Q: What does DD-RSH-CAM, as a correction to r²SCAN give for orthorhombic Cs2F4Sn (1 0 0) (space group Fmm2) (remark: the crystal distorts in a learned potential)?
A: The electron affinity (EA) from the DD-RSH-CAM hybrid functional is 0.19 eV and the DD-RSH-CAM ionization energy (IE) of the lowest-energy facet is 6.70 eV.

Task: estimate the DD-RSH-CAM, as a correction to r²SCAN result for monoclinic B3Ba2N3O3Sr (0 1 0) (space group Cc) (remark: a learned potential puts a cut that couldn't be used 0.10 J/m² lower).
Answer: electron affinity (EA) from the DD-RSH-CAM hybrid functional -1.83 eV and DD-RSH-CAM ionization energy (IE) of the lowest-energy facet 3.41 eV

Q: What does DD-RSH-CAM, as a correction to r²SCAN give for rhombohedral B6Ba2O12Pb (0001) (space group R-3)?
A: The electron affinity (EA) from the DD-RSH-CAM hybrid functional is -0.51 eV.